DFT results

| crystal | symmetry | case | functional | result |
|---|---|---|---|---|
| Hf2SSe2Te | - | sheet | PBE+D3(BJ) | DOS near E<sub>F</sub> (about ±0.2 eV) 0.197 states/eV per atom |
| Ti<sub>2</sub>PN | No. 123 | - | optB88-vdW | DOS near E<sub>F</sub> (about ±0.2 eV) 0.581 states/eV per atom; average band velocity magnitude at E<sub>F</sub> 5.169 10⁵ m/s |